Within RPBE//r2SCAN+rVV10, the reaction O-H* + O-SiH2(NHtBu)* → (O)2SiH2* + tBuNH2 (later ligand exchange; following O-H* + SiH2(NHtBu)2 → O-SiH2(NHtBu)* + tBuNH2; the grafted Si is bonded to one O of the surface) on hydroxylated α-Al2O3(0001) with 15.3 bridging OH/nm² (1.37 nm² cell) (remark: r2SCAN+rVV10 missed its lab check on barriers; a higher saddle may lie on the way; the by-product is still bonded) is found to have a reverse barrier (from the adsorbed products) of 0.40 eV. gaseous Cr(OH)2 (name: dihydroxochromium) was studied in ωB97X-D3(BJ), where its Hirshfeld charge on the Cr atom equals 0.59 e, its Hirshfeld charge on each hydroxo ligand equals -0.30 e, its Hirshfeld spin population on the Cr atom equals 3.90 and its Hirshfeld spin population on each hydroxo ligand equals 0.05. Within B2GP-PLYP-D3(BJ)//ωB97X-D3(BJ), the gas-phase ion-pair formation e⁻ + ZrCpMe3 → ZrMe3⁺ + Cp⁻ + e⁻ (remark: not checked against measurements) is found to have a thermochemical threshold energy at 0 K of 9.08 eV. An O atom (bonded to 4 La at 2.31 to 2.96 Å; 5.3 Å into the amorphous La2O3 from the interface) in a stack of amorphous La2O3/amorphous SiO2 heterostructure was studied in r2SCAN ΔSCF on HSE06 geometries (remark: atoms' shifts narrowly missed their lab check; one small model of the interface), where its core-level O 1s binding-energy shift (relative to the mean line inside the amorphous La2O3) equals -0.16 eV. ZrCl4 on the hydroxylated (111) surface of cubic bixbyite Y2O3, 3.1 bridging OH nm⁻² (coverage 0.52 per nm², intact) was studied in rev-vdW-DF2//r2SCAN+rVV10 (remark: not checked against measurements; at best metastable, as a reacted form is lower in r2SCAN+rVV10; a bond of the surface opens), where its adsorption energy (negative if bound) equals -3.04 eV. Within LC-ωPBE, a Ge dangling bond (O_3≡Ge•) near the nitrided GeO2/Ge(001) interface (5.1 Å into the amorphous GeO2 from interface 1, total charge 0, reaction: Ge• + H2 → Ge-H + H) (remark: one path at one site in one model; not checked against measurements) is found to have an energy of the initial state relative to the neutral dangling bond alone and H2 in the gas of 0.11 eV and a reaction energy from separated reactants to separated products of 0.82 eV. A vacant hafnium site in monoclinic HfO2 (net spin 1 μB at charge -1 and 0 μB at charge -2, in a metastable form at charge -2) was studied in DD-r2SCAN (remark: one charge is never the lowest (negative U)), where its transition level above valence band (-1/-2) equals 2.88 eV and its transition level below conduction band (-1/-2) equals 3.70 eV. 1H-TaS2 monolayer, free-standing, with one top-side S point vacancy and one Sn atom was studied in r2SCAN+rVV10 on rev-vdW-DF2 geometries (remark: not checked against measurements; noisy, as this method makes the sheet falsely magnetic), where its barrier to pass through the sheet from where it lands (from above) equals 4.72 eV and its barrier to pass through the sheet from where it lands (from below) equals 4.41 eV. Interstitial hydrogen neighboring a boron-for-carbon substitution in zinc blende SiC (in its lowest form at each charge) was studied in HSE06 (remark: not checked against measurements), where its relaxation volume (charge +1, Fermi level at the valence band top) equals 6.1 Å³, its relaxation volume (charge +1, Fermi level at the conduction band bottom) equals 5.7 Å³, its slope of the formation energy with tensile biaxial strain in the (001) plane (charge +1, Fermi level at the valence band top, minimum over orientations) equals -125 meV/%, its slope of the formation energy with tensile biaxial strain in the (001) plane (charge +1, Fermi level at the valence band top, maximum over orientations) equals -112 meV/%, its slope of the formation energy with tensile strain under uniaxial stress along [110] (charge +1, Fermi level at the valence band top, minimum over orientations) equals -115 meV/% and its slope of the formation energy with tensile strain under uniaxial stress along [110] (charge +1, Fermi level at the valence band top, maximum over orientations) equals -18 meV/%. Within r2SCAN, Ti on Ta's site at the top of the slip by 1/2[1-11] on (110) in Ta in Im-3m (remark: not checked against measurements) is found to have a segregation energy (on the site nearest the fault plane, negative if bound) of -0.126 eV and a change in the fault energy per 1% of sites (estimated for a dilute random solution) of -6.5 mJ/m². Within r2SCAN+rVV10, the etch step (*N)3SiF + HF(g) → (*N)2SiF2 + *NH (HF breaking the Si-N back bond) on a-Si3N4 with 4.3 NH2/nm² and 4.3 NH/nm² (at the Si that starts bonded to F at 1.60, N at 1.73, N at 1.76 and N at 1.78 Å, whose 1.78 Å bond breaks, 1.16 nm² cell) (remark: this method missed its lab check on barriers; its edge-sharing tetrahedra may be unusually reactive; one patch of a glass that a learned potential made; one site of one small amorphous model; the surface is metastable, as it has a lower form) is found to have an activation barrier (from the adsorbed state) of 1.18 eV, a transition-state energy (relative to the separated reactants) of 0.38 eV and a reverse barrier of 2.46 eV. the gas-phase ion-pair formation e⁻ + Al(OMe)3 → Al(OMe)2⁺ + OCH3⁻ + e⁻ was studied in PBE0-D3(BJ)//ωB97X-D3(BJ) (remark: not checked against measurements), where its thermochemical threshold energy at 0 K equals 10.17 eV. Within RPBE + dilute-defect thermodynamics, Al3Ti in I4/mmm (0.2 at.% excess Al, D022 structure) (remark: the same calculation in r2SCAN missed its lab check on diffusion in compounds) is found to have an effective activation energy at 300 °C of diffusion by the Al vacancy, formation plus migration (in the basal plane) of 3.21 eV, an effective activation energy at 300 °C of diffusion by the Ti vacancy, formation plus migration (in the basal plane) of 2.98 eV, an effective activation energy at 300 °C of diffusion by the Al antisite-vacancy pair, formation plus migration (in the basal plane) of 3.30 eV, an effective activation energy at 300 °C of diffusion by the Ti antisite-vacancy pair, formation plus migration (in the basal plane) of 5.86 eV, an effective activation energy at 300 °C of diffusion by the divacancy, formation plus migration (in the basal plane) of 3.76 eV and an effective activation energy at 300 °C of diffusion by the Al interstitial, formation plus migration (in the basal plane) of 2.81 eV. Within r2SCAN+rVV10, an antipolar o-Hf0.5Zr0.5O2 (010) film (Pbca, freestanding, 6 cation layers thick) (indexed on a 10.0 × 5.2 × 5.1 Å cell, Hf and Zr in alternate planes, in-plane lattice relaxed, with areas as cut, bare) (remark: not checked against measurements) is found to have a mean bond length in cation layer 1 (counted from the face with the higher vacuum level) of 2.053 Å, a mean bond length in cation layer 2 (counted from the face with the higher vacuum level) of 2.139 Å, a mean bond length in cation layer 3 (counted from the face with the higher vacuum level) of 2.145 Å, a mean bond length in cation layer 4 (counted from the face with the higher vacuum level) of 2.145 Å, a mean bond length in cation layer 5 (counted from the face with the higher vacuum level) of 2.137 Å and a mean bond length in cation layer 6 (counted from the face with the higher vacuum level) of 2.065 Å. Within BEEF-vdW on rev-vdW-DF2 geometries, an ordered monolayer of the carboxylic acid C5H10O2 (R-COOH → RCOO* + H*, R = butyl, H* on a surface anion) on adsorbate-free monoclinic ZrO2(-111) surface (4.51 molecules per nm², 2 per cell) (remark: this kind of calculation missed its lab check; such changes were mostly too negative) is found to have a change in work function on coating (the step in the vacuum level, with no band bending) of -0.82 eV. Within HISS, an oxygen divacancy in beta-Ga2O3 (on the O site with 3 Ga neighbours at a mean 1.91 Å and the O site with 3 Ga neighbours at a mean 1.87 Å, net spin 0 μB at charge +2 and 1 μB at charge +1) (remark: one charge is never the lowest (negative U); the host also self-traps holes; such values missed their lab check) is found to have an emission width at 0 K (hole capture at charge +1) of 0.49 eV. Within r2SCAN+rVV10, a freestanding (10-10)-oriented film of wurtzite ZnO (P63mc, 6 cation layers thick) (2×1 cell, with 2 × (O replaced by 2 F) on each face per 34 Å² cell) (remark: not checked against measurements; the k-mesh can miss a band edge) is found to have an electron affinity (from the bulk band edge, mean of both faces) of 6.77 eV. Within harmonic transition-state theory on optB88-vdW//rev-vdW-DF2, the splitting of the adsorbed acetylacetonate complex RhO(acac) into surface-bound Rh(acac) and O species on Rh(111) (acac: acetylacetonate) (remark: the same calculation in rev-vdW-DF2 missed its lab check on barriers) is found to have a log10 of the forward rate constant in s⁻¹ (200 °C) of 7.8, a log10 of the forward rate constant in s⁻¹ (300 °C) of 8.8, a log10 of the forward rate constant in s⁻¹ (400 °C) of 9.5 and a log10 of the backward rate constant in s⁻¹ (300 °C, per site at unit coverages) of 10.8. Ru(EtCp)2 adsorbed on Ge(100)-(2×1), with one Cl on each dimer atom (coverage 0.78 per nm², intact) was studied in r2SCAN+rVV10 (remark: the gap nearly closes, so it's sensitive to the cell and method), where its shortest nonbonded distance from adsorbate Ru to surface Cl equals 3.81 Å and its largest change in Ru-C bond length on adsorption equals 0.019 Å. Within binary-encounter-Bethe (BEB) theory on Hartree-Fock orbitals with an ωB97M-V threshold, gaseous Hf(NHMe)4 (name: tetrakis(methylamido)hafnium) (remark: not checked against measurements; Hartree-Fock's electronic state may differ from DFT's) is found to have an electron-impact ionization rate coefficient (Maxwellian electrons, kT = 2 eV) of 1.1e-15 m³/s, an electron-impact ionization rate coefficient (Maxwellian electrons, kT = 3 eV) of 6.8e-15 m³/s, an electron-impact ionization rate coefficient (Maxwellian electrons, kT = 5 eV) of 3.8e-14 m³/s and an electron-impact ionization rate coefficient (Maxwellian electrons, kT = 10 eV) of 1.8e-13 m³/s. Al on Cu's site paired with one Cu vacancy in Cu3Al intermetallic in Pmmn, orthorhombic (with the a axis shorter than b) was studied in r2SCAN (remark: not checked against measurements; a lower path may exist), where its migration volume (along a) equals 2.4 Å³, its Vineyard attempt frequency (along a) equals 6.3 THz and its magnitude of the saddle's imaginary frequency (along a) equals 2.6 THz. Within r2SCAN, wurtzite Al0.75Sc0.25N with 8.33% Ga on the cation sublattice ((0001) film at +2% biaxial strain, one quasi-random Al32Sc12Ga4N48 cell) (remark: the same calculation in r2SCAN+rVV10 missed its lab check) is found to have an optical permittivity perpendicular to c of 4.91 and an optical permittivity along c of 5.14. A Zn atom (bonded to 4 O at 1.91 to 2.05 Å) in a-InGaZnO (In:Ga:Zn = 3:1:2) (defect-free, quenched sample 4) was studied in r2SCAN (remark: such values missed their lab check; a learned potential made the glass), where its quadrupole coupling C_Q of ⁶⁷Zn equals -18.1 MHz and its field-gradient asymmetry η equals 0.58. Within HISS, an N vacancy near the interface of Si3N4 on the polar faces of GaN (1.4 Å into the amorphous Si3N4 from interface 2, the N face, (000-1), of GaN against Si3N4, at a site bonded to 3 Si, Fermi level at the VBM of GaN, against N2 molecules) (remark: one site in one model; not converged with the cell's size; not checked against measurements) is found to have a formation energy (charge -1) of 6.21 eV.